DFT results

We ran GGA-PBE on orthorhombic ordered In1.5Al0.5PN (No. 44) and found that its enthalpy of formation is -0.09 eV/atom.
We ran PBEsol+D3(BJ) on cubic LaB6 (No. 221) (-0.75% uniaxial strain along [001]) and found that its electronic density of states near the Fermi level (within about 0.2 eV) is 0.122 states/eV per atom, its elastic strain energy is 0.916 meV/atom and its uniaxial normal stress (compression negative) is -3.850 GPa.
We ran MACE-MPA-0+D3(BJ) (machine-learned potential) on monoclinic NiP2 (-0.8% biaxial strain in the (100) plane) and found that its frequency of the lowest Γ-point optical mode (negative values denote imaginary frequencies) is 166.7 cm-1.
When rhombohedral InBiSe2Te (No. 160) is calculated with PBE+D3, the computed band gap Eg is 0.32 eV.
We ran GGA-PBEsol on hexagonal ordered InGa0.5Al0.5O3 (No. 187) (+1% biaxial strain in the (11-20) plane) and found that its conduction-band effective mass is 0.23 m0.
We ran LDA on tetragonal MoTaC2 (No. 123) (remark: doubtful: it includes the strain energy of another functional's geometry) and found that its enthalpy of formation is -0.30 eV/atom.
We ran PET-OMat-S (machine-learned potential) on monoclinic AlYSc2N4 (No. 8) and found that its enthalpy of formation is -1.61 eV/atom.
When cubic SnSc3Ge (No. 221) is calculated with GGA-PBEsol, the average volume per atom is 24.4 Å3/atom.
When kappa-AlFe3C (No. 221) is calculated with GGA-PBE, the enthalpy of formation is -0.19 eV/atom.
We ran GGA-PBEsol on rhombohedral ordered LiTa0.5Nb0.5O3 (No. 146) and found that its computed band gap Eg is 3.37 eV.
We ran TPSS on Pb2HfTiO6 (P4/mmm) (at 2 GPa) and found that its computed band gap Eg is 1.71 eV.
We ran LDA on a sheet of InBiSnTe4 (+1.5% biaxial strain in its plane) (remark: doubtful) and found that its ionisation energy is 5.11 eV.
When monoclinic FeLi2S3 (No. 12) is calculated with GGA-PBEsol, the density is 3.112 g/cm³, the average nearest-neighbour interatomic distance is 2.332 angstrom, the a-axis length is 5.946 angstrom, the lattice parameter b is 10.34 angstrom, the unit cell dimension c is 6.104 angstrom and the angle between the a and c axes of the conventional cell is 109.3 deg.
We ran GGA-PBEsol on trigonal ordered CuIn0.5Ga0.5O2 (No. 164) and found that its polycrystalline shear modulus in the Voigt-Reuss-Hill approximation is 43.62 GPa, its Hill-averaged Young's modulus is 119.0 GPa, its C11 is 188.2 GPa, its C12 is 86.27 GPa and its C13 is 110.8 GPa.
When hexagonal Mg2ScSe3F (No. 187) (-1.5% biaxial strain in the (0001) plane) is calculated with WC, the computed band gap Eg is 1.48 eV.
When CdI2-type PtSe2 (-1% uniaxial strain along [0001]) is calculated with LDA, the electronic density of states near the Fermi level (within about 0.2 eV) is 0.247 states/eV per atom, the average vF is 5.034 10⁵ m/s, the elastic strain energy is 0.419 meV/atom and the uniaxial normal stress (compression negative) is -0.574 GPa.